DFT results

At the DFT-r2SCAN level, ZrWAl (Imma) shows a bare intraband plasma frequency ħω_p of 4.06 eV, an unscreened plasma energy (minimum over polarisation directions) of 3.90 eV, an energy of the lowest plasmon mode of 18.40 eV, a plasmonic figure of merit −ε′/ε″ at 633 nm of 0.19, a solar absorptivity of the opaque material of 40 % and a daylight transmittance of a 10 nm film of 22 %.
According to r2SCAN shifted to the HSE06 gap, BaLa2PdO5 (P4/mbm) has a long-wavelength index of refraction of 2.16, a high-frequency dielectric constant ε∞ of 4.66, a n(589 nm) of 2.22, a long-wavelength refractive-index anisotropy of 0.046, a birefringence at a wavelength of 589 nm of 0.056 and an Abbe's number of 28.